DFT results

the gas-phase protolysis Al(CH3)(OH)2 + H2O → Al(OH)3 + CH4 by transition-state theory with Eckart tunneling on ωB97M-V//ωB97X-D3(BJ) (remark: this method missed its lab check on rates) -> decadic logarithm of the fraction of reactive collisions in the infinite-pressure limit at 100 °C -4.6, decadic logarithm of the fraction of reactive collisions in the infinite-pressure limit at 200 °C -4.6, decadic logarithm of the fraction of reactive collisions in the infinite-pressure limit at 300 °C -4.5, decadic logarithm of the fraction of reactive collisions in the infinite-pressure limit at 400 °C -4.4
gas-phase conversion of AlF2I to AlFI2 via protonolysis by HI with release of HF by transition-state theory with Eckart tunneling on ωB97M-V//ωB97X-D3(BJ) (remark: this method missed its lab check on rates) -> decadic logarithm of the fraction of reactive collisions in the infinite-pressure limit at 100 °C -5.3, decadic logarithm of the fraction of reactive collisions in the infinite-pressure limit at 200 °C -4.5, decadic logarithm of the fraction of reactive collisions in the infinite-pressure limit at 300 °C -4.2, decadic logarithm of the fraction of reactive collisions in the infinite-pressure limit at 400 °C -4.1